Simulation summary

[r2SCAN] orthorhombic perovskite SrNbO3: r2SCAN resistivity of a square wire of width 8 nm at 300 K, including any spin-orbit correction = 21.5 μΩ·cm, Drude relaxation time at 300 K (r2SCAN, with any spin-orbit correction) = 20.6 fs, r2SCAN Ziman electron-phonon resistivity at 77 K, SOC-corrected where applicable = 0.72 μΩ·cm, Drude plasma energy at the r2SCAN level, with any correction for the spin-orbit interaction = 4.65 eV, (1/ρ)(dρ/dT) of the phonon-limited resistivity at 300 K in r2SCAN with any SOC correction = 0.492 % per K, resistivity anisotropy ρ_max/ρ_min (r2SCAN, with any spin-orbit correction) = 1.04
[r2SCAN] Y4P3 [R-3m, rhombohedral]: r2SCAN resistivity of a square wire of width 8 nm at 300 K, including any spin-orbit correction = 51.0 μΩ·cm, Drude relaxation time at 300 K (r2SCAN, with any spin-orbit correction) = 26.6 fs, r2SCAN Ziman electron-phonon resistivity at 77 K, SOC-corrected where applicable = 4.43 μΩ·cm, r2SCAN plasma frequency = 2.45 eV, (1/ρ)(dρ/dT) of the phonon-limited resistivity at 300 K in r2SCAN with any SOC correction = 0.372 % per K, resistivity anisotropy ρ_max/ρ_min (r2SCAN, with any spin-orbit correction) = 6.59
[r2SCAN] tr3-CaSi2: r2SCAN resistivity of a square wire of width 8 nm at 300 K, including any spin-orbit correction = 61.1 μΩ·cm, Drude relaxation time at 300 K (r2SCAN, with any spin-orbit correction) = 27.7 fs, r2SCAN Ziman electron-phonon resistivity at 77 K, SOC-corrected where applicable = 3.44 μΩ·cm, Drude plasma energy at the r2SCAN level, with any correction for the spin-orbit interaction = 2.08 eV, (1/ρ)(dρ/dT) of the phonon-limited resistivity at 300 K in r2SCAN with any SOC correction = 0.409 % per K, maximum-to-minimum directional resistivity ratio = 1.49
[r2SCAN] Rb3Cd7 [Cmmm]: r2SCAN resistivity of a square wire of width 8 nm at 300 K, including any spin-orbit correction = 108.5 μΩ·cm, Drude relaxation time at 300 K (r2SCAN, with any spin-orbit correction) = 4.3 fs, r2SCAN Ziman electron-phonon resistivity at 77 K, SOC-corrected where applicable = 28.55 μΩ·cm, Drude plasma energy at the r2SCAN level, with any correction for the spin-orbit interaction = 3.11 eV, (1/ρ)(dρ/dT) of the phonon-limited resistivity at 300 K in r2SCAN with any SOC correction = 0.337 % per K, maximum-to-minimum directional resistivity ratio = 2.42
[r2SCAN] La4Ge2As [I-42d, tetragonal]: r2SCAN resistivity of a square wire of width 8 nm at 300 K, including any spin-orbit correction = 304.5 μΩ·cm, Drude scattering time τ at 300 K = 5.33 fs, r2SCAN Ziman electron-phonon resistivity at 77 K, SOC-corrected where applicable = 59.21 μΩ·cm, r2SCAN plasma frequency = 1.78 eV, (1/ρ)(dρ/dT) of the phonon-limited resistivity at 300 K in r2SCAN with any SOC correction = 0.345 % per K, resistivity anisotropy ρ_max/ρ_min (r2SCAN, with any spin-orbit correction) = 1.19
[r2SCAN] Nb4SiC3 MAX phase: r2SCAN resistivity of a square wire of width 8 nm at 300 K, including any spin-orbit correction = 44.4 μΩ·cm, Drude relaxation time at 300 K (r2SCAN, with any spin-orbit correction) = 5.5 fs, r2SCAN Ziman electron-phonon resistivity at 77 K, SOC-corrected where applicable = 5.64 μΩ·cm, Drude plasma energy at the r2SCAN level, with any correction for the spin-orbit interaction = 4.19 eV, (1/ρ)(dρ/dT) of the phonon-limited resistivity at 300 K in r2SCAN with any SOC correction = 0.415 % per K, maximum-to-minimum directional resistivity ratio = 1.69
[r2SCAN] YTi2N3 [P-3m1, trigonal]: r2SCAN resistivity of a square wire of width 8 nm at 300 K, including any spin-orbit correction = 46.2 μΩ·cm, Drude relaxation time at 300 K (r2SCAN, with any spin-orbit correction) = 5.9 fs, r2SCAN Ziman electron-phonon resistivity at 77 K, SOC-corrected where applicable = 3.41 μΩ·cm, Drude plasma energy at the r2SCAN level, with any correction for the spin-orbit interaction = 5.00 eV, (1/ρ)(dρ/dT) of the phonon-limited resistivity at 300 K in r2SCAN with any SOC correction = 0.425 % per K, maximum-to-minimum directional resistivity ratio = 1.05
[r2SCAN] Sc2TiN3 [P-3m1, trigonal], spin-orbit: if heavy: r2SCAN resistivity of a square wire of width 8 nm at 300 K, including any spin-orbit correction = 33.4 μΩ·cm
[r2SCAN] Nb2Rh5 [Cmmm, orthorhombic], spin-orbit: if heavy: r2SCAN resistivity of a square wire of width 8 nm at 300 K, including any spin-orbit correction = 24.3 μΩ·cm
[r2SCAN] V5Al2C3 [R-3m]: r2SCAN resistivity of a square wire of width 8 nm at 300 K, including any spin-orbit correction = 26.1 μΩ·cm, Drude relaxation time at 300 K (r2SCAN, with any spin-orbit correction) = 17.4 fs, r2SCAN Ziman electron-phonon resistivity at 77 K, SOC-corrected where applicable = 1.27 μΩ·cm, Drude plasma energy at the r2SCAN level, with any correction for the spin-orbit interaction = 3.46 eV, (1/ρ)(dρ/dT) of the phonon-limited resistivity at 300 K in r2SCAN with any SOC correction = 0.480 % per K, maximum-to-minimum directional resistivity ratio = 7.83
[r2SCAN] NaCl-type YS, spin-orbit: if heavy: r2SCAN resistivity of a square wire of width 8 nm at 300 K, including any spin-orbit correction = 32.3 μΩ·cm
[r2SCAN] V2PdN [P63/mmc, hexagonal]: r2SCAN resistivity of a square wire of width 8 nm at 300 K, including any spin-orbit correction = 31.0 μΩ·cm, Drude relaxation time at 300 K (r2SCAN, with any spin-orbit correction) = 11.4 fs, r2SCAN Ziman electron-phonon resistivity at 77 K, SOC-corrected where applicable = 2.13 μΩ·cm, Drude plasma energy at the r2SCAN level, with any correction for the spin-orbit interaction = 4.50 eV, (1/ρ)(dρ/dT) of the phonon-limited resistivity at 300 K in r2SCAN with any SOC correction = 0.408 % per K, resistivity anisotropy ρ_max/ρ_min (r2SCAN, with any spin-orbit correction) = 1.17
[r2SCAN] V3B4 [Immm, orthorhombic]: r2SCAN resistivity of a square wire of width 8 nm at 300 K, including any spin-orbit correction = 18.4 μΩ·cm, Drude relaxation time at 300 K (r2SCAN, with any spin-orbit correction) = 19.5 fs, r2SCAN Ziman electron-phonon resistivity at 77 K, SOC-corrected where applicable = 0.37 μΩ·cm, Drude plasma energy at the r2SCAN level, with any correction for the spin-orbit interaction = 4.97 eV, (1/ρ)(dρ/dT) of the phonon-limited resistivity at 300 K in r2SCAN with any SOC correction = 0.493 % per K, resistivity anisotropy ρ_max/ρ_min (r2SCAN, with any spin-orbit correction) = 1.31
[r2SCAN] Zr2InN [P63/mmc]: r2SCAN resistivity of a square wire of width 8 nm at 300 K, including any spin-orbit correction = 48.5 μΩ·cm, Drude relaxation time at 300 K (r2SCAN, with any spin-orbit correction) = 11.1 fs, phonon contribution to the electrical resistivity at 77 K (Ziman formula) = 4.00 μΩ·cm, Drude plasma energy at the r2SCAN level, with any correction for the spin-orbit interaction = 3.74 eV, (1/ρ)(dρ/dT) of the phonon-limited resistivity at 300 K in r2SCAN with any SOC correction = 0.395 % per K, resistivity anisotropy ρ_max/ρ_min (r2SCAN, with any spin-orbit correction) = 1.10
[r2SCAN] V3B2 [P4/mbm, tetragonal]: r2SCAN resistivity of a square wire of width 8 nm at 300 K, including any spin-orbit correction = 19.9 μΩ·cm, Drude scattering time τ at 300 K = 30.4 fs, r2SCAN Ziman electron-phonon resistivity at 77 K, SOC-corrected where applicable = 0.33 μΩ·cm, r2SCAN plasma frequency = 4.08 eV, (1/ρ)(dρ/dT) of the phonon-limited resistivity at 300 K in r2SCAN with any SOC correction = 0.484 % per K, resistivity anisotropy ρ_max/ρ_min (r2SCAN, with any spin-orbit correction) = 1.74
[r2SCAN] Nb3Cu [P4/nmm, tetragonal]: r2SCAN resistivity of a square wire of width 8 nm at 300 K, including any spin-orbit correction = 29.1 μΩ·cm, Drude relaxation time at 300 K (r2SCAN, with any spin-orbit correction) = 6.3 fs, r2SCAN Ziman electron-phonon resistivity at 77 K, SOC-corrected where applicable = 3.99 μΩ·cm, Drude plasma energy at the r2SCAN level, with any correction for the spin-orbit interaction = 5.53 eV, (1/ρ)(dρ/dT) of the phonon-limited resistivity at 300 K in r2SCAN with any SOC correction = 0.361 % per K, maximum-to-minimum directional resistivity ratio = 2.13
[r2SCAN] Cu3Si2 [R-3m]: r2SCAN resistivity of a square wire of width 8 nm at 300 K, including any spin-orbit correction = 17.3 μΩ·cm, Drude relaxation time at 300 K (r2SCAN, with any spin-orbit correction) = 9.6 fs, r2SCAN Ziman electron-phonon resistivity at 77 K, SOC-corrected where applicable = 1.44 μΩ·cm, Drude plasma energy at the r2SCAN level, with any correction for the spin-orbit interaction = 7.05 eV, relative temperature coefficient of the electron-phonon resistivity, d(ln ρ)/dT, at 300 K = 0.375 % per K, resistivity anisotropy ρ_max/ρ_min (r2SCAN, with any spin-orbit correction) = 1.88
[r2SCAN] LiScSi2 [Cmcm]: r2SCAN resistivity of a square wire of width 8 nm at 300 K, including any spin-orbit correction = 44.2 μΩ·cm, Drude scattering time τ at 300 K = 22.4 fs, r2SCAN Ziman electron-phonon resistivity at 77 K, SOC-corrected where applicable = 2.93 μΩ·cm, r2SCAN plasma frequency = 2.77 eV, (1/ρ)(dρ/dT) of the phonon-limited resistivity at 300 K in r2SCAN with any SOC correction = 0.396 % per K, resistivity anisotropy ρ_max/ρ_min (r2SCAN, with any spin-orbit correction) = 3.37
[r2SCAN] Nb3GaC2 [P63/mmc]: r2SCAN resistivity of a square wire of width 8 nm at 300 K, including any spin-orbit correction = 82.6 μΩ·cm, Drude relaxation time at 300 K (r2SCAN, with any spin-orbit correction) = 11.7 fs, r2SCAN Ziman electron-phonon resistivity at 77 K, SOC-corrected where applicable = 6.23 μΩ·cm, Drude plasma energy at the r2SCAN level, with any correction for the spin-orbit interaction = 2.55 eV, (1/ρ)(dρ/dT) of the phonon-limited resistivity at 300 K in r2SCAN with any SOC correction = 0.450 % per K, resistivity anisotropy ρ_max/ρ_min (r2SCAN, with any spin-orbit correction) = 1.73
[r2SCAN] Sc5AsSe5 [C2/m, monoclinic]: r2SCAN resistivity of a square wire of width 8 nm at 300 K, including any spin-orbit correction = 39.3 μΩ·cm, Drude relaxation time at 300 K (r2SCAN, with any spin-orbit correction) = 14.4 fs, phonon contribution to the electrical resistivity at 77 K (Ziman formula) = 3.38 μΩ·cm, Drude plasma energy at the r2SCAN level, with any correction for the spin-orbit interaction = 3.46 eV, (1/ρ)(dρ/dT) of the phonon-limited resistivity at 300 K in r2SCAN with any SOC correction = 0.378 % per K, resistivity anisotropy ρ_max/ρ_min (r2SCAN, with any spin-orbit correction) = 1.43
[r2SCAN] Sr2Ga3Al [P-6m2, hexagonal]: r2SCAN resistivity of a square wire of width 8 nm at 300 K, including any spin-orbit correction = 41.1 μΩ·cm, Drude relaxation time at 300 K (r2SCAN, with any spin-orbit correction) = 11.5 fs, phonon contribution to the electrical resistivity at 77 K (Ziman formula) = 5.25 μΩ·cm, Drude plasma energy at the r2SCAN level, with any correction for the spin-orbit interaction = 3.75 eV, (1/ρ)(dρ/dT) of the phonon-limited resistivity at 300 K in r2SCAN with any SOC correction = 0.359 % per K, resistivity anisotropy ρ_max/ρ_min (r2SCAN, with any spin-orbit correction) = 2.44
[r2SCAN] Mg2Ga [P-62c, hexagonal]: r2SCAN resistivity of a square wire of width 8 nm at 300 K, including any spin-orbit correction = 38.3 μΩ·cm, Drude relaxation time at 300 K (r2SCAN, with any spin-orbit correction) = 8.7 fs, r2SCAN Ziman electron-phonon resistivity at 77 K, SOC-corrected where applicable = 6.01 μΩ·cm, Drude plasma energy at the r2SCAN level, with any correction for the spin-orbit interaction = 4.22 eV, (1/ρ)(dρ/dT) of the phonon-limited resistivity at 300 K in r2SCAN with any SOC correction = 0.353 % per K, maximum-to-minimum directional resistivity ratio = 1.26
[r2SCAN] Sc5O7 [C2/m, monoclinic]: r2SCAN resistivity of a square wire of width 8 nm at 300 K, including any spin-orbit correction = 42.7 μΩ·cm, Drude relaxation time at 300 K (r2SCAN, with any spin-orbit correction) = 14.2 fs, r2SCAN Ziman electron-phonon resistivity at 77 K, SOC-corrected where applicable = 2.86 μΩ·cm, Drude plasma energy at the r2SCAN level, with any correction for the spin-orbit interaction = 2.48 eV, relative temperature coefficient of the electron-phonon resistivity, d(ln ρ)/dT, at 300 K = 0.480 % per K, resistivity anisotropy ρ_max/ρ_min (r2SCAN, with any spin-orbit correction) = 6.27
[r2SCAN] Zr2Ti2N3 [C2/m]: r2SCAN resistivity of a square wire of width 8 nm at 300 K, including any spin-orbit correction = 46.9 μΩ·cm, Drude relaxation time at 300 K (r2SCAN, with any spin-orbit correction) = 9.6 fs, r2SCAN Ziman electron-phonon resistivity at 77 K, SOC-corrected where applicable = 2.87 μΩ·cm, r2SCAN plasma frequency = 3.66 eV, (1/ρ)(dρ/dT) of the phonon-limited resistivity at 300 K in r2SCAN with any SOC correction = 0.453 % per K, resistivity anisotropy ρ_max/ρ_min (r2SCAN, with any spin-orbit correction) = 1.49